{"compound": "pair of neutral Co and Sr atoms in vacuum", "system": "most stable electronic state found, plus sign indicates excess positive charge on the Sr side", "method": "scalar-relativistic r2SCAN", "net electric dipole at a pair distance of 0.6 Å [D]": 0.08, "net electric dipole at a pair distance of 0.7 Å [D]": 0.46, "net electric dipole at a pair distance of 0.8 Å [D]": 0.37, "net electric dipole at a pair distance of 0.9 Å [D]": 1.72, "net electric dipole at a pair distance of 1 Å [D]": 2.80, "net electric dipole at a pair distance of 1.1 Å [D]": 3.49}